We ran r2SCAN on PdAg4Zn5 (space group P4/mmm) and found that its average volume per atom is 15.2 Å^3/atom. We ran r2SCAN on Np(SO₄)₂ (space group C2/m) and found that its average volume per atom is 11.8 Å^3/atom. When La₂N (space group R-3m) is calculated with r²SCAN+rVV10, the average volume per atom is 26.1 Å^3/atom. We ran r2SCAN on CrFe₈ (space group I4/mmm) and found that its average volume per atom is 11.8 Å^3/atom.